First-principles data

DFT (r2SCAN) run on SnCoNb half-Heusler, (110) surface plane, treated as non-magnetic finished: surface energy = 2.29 J/m²
r²SCAN+rVV10 run on GeSbAsTe (No. 160), (0001) surface plane finished: surface energy = 0.21 J/m²
DFT (r2SCAN) run on rubidium iridium tantalum oxide (RbIrTaO6) (No. 91), (101) surface plane (remark: may be polar) finished: surface energy = 0.85 J/m²
r²SCAN+rVV10 run on nitrosyl fluoroborate (No. 62), (001) surface plane finished: surface energy = 0.19 J/m²